Computed values

Q: What does transition-state theory on PBEsol give for a single Zr adatom at an A step (with a square microfacet) of Rh(111) (remark: the same calculation in r2SCAN+rVV10 missed its lab check on barriers)?
A: The on-terrace surface-diffusion hopping rate per path at 25 °C is 2.4e+07 s⁻¹, the on-terrace surface-diffusion hopping rate per path at 100 °C is 2.4e+08 s⁻¹, the on-terrace surface-diffusion hopping rate per path at 250 °C is 3.3e+09 s⁻¹ and the on-terrace surface-diffusion hopping rate per path at 400 °C is 1.4e+10 s⁻¹.

Task: estimate the transition-state theory on PBEsol with r2SCAN+rVV10's prefactor result for Bi/Al(111) (single adatom, B step, triangular microfacet) (remark: the same calculation in r2SCAN+rVV10 missed its lab check on barriers; only a scale, as the barrier is under 3 kT).
Answer: on-terrace surface-diffusion hopping rate per path at 400 °C 9.7e+10 s⁻¹

Q: What does transition-state theory on r2SCAN+rVV10 give for a single Sb adatom at a close-packed step of Ag(100) (remark: this method missed its lab check on barriers)?
A: The on-terrace surface-diffusion hopping rate per path at 25 °C is 0.12 s⁻¹, the on-terrace surface-diffusion hopping rate per path at 100 °C is 57 s⁻¹, the on-terrace surface-diffusion hopping rate per path at 250 °C is 62000 s⁻¹ and the on-terrace surface-diffusion hopping rate per path at 400 °C is 3e+06 s⁻¹.